Simulation summary

According to r2SCAN on HSE06 geometries, Ba incorporated on the Hf sublattice next to Ti incorporated on the Hf sublattice (BaHf–TiHf) in monoclinic HfO₂ (charge -1, spin 1/2, about C1 symmetry, nucleus: O with 1 Ti at 1.85 Å, 1 O at 2.04 Å, 1 Hf at 2.12 Å and 1 Ba at 2.51 Å, 2.04 Å from the atom with the most spin) (remark: this charge is never the stable one; in a test radical the isotropic part was over 25% off the all-electron value) has an isotropic hyperfine parameter a for ¹⁷O of -87.2 MHz and a ¹⁷O anisotropic HFCC A_aniso (A∥ = A_iso + 2A_aniso) of -58.5 MHz.
According to r2SCAN on HSE06 geometries, Nb incorporated on the Al sublattice (NbAl) in α-Al₂O₃ (charge -1, spin 3/2, about C3 symmetry, nucleus: O with 4 Al at 1.85 to 2.00 Å, 3.23 Å from the atom with the most spin, mean of 3 alike) (remark: in a test radical the isotropic part was over 25% off the all-electron value) has an isotropic hyperfine parameter a for ¹⁷O of -1.50 MHz and a ¹⁷O anisotropic HFCC A_aniso (A∥ = A_iso + 2A_aniso) of -0.52 MHz.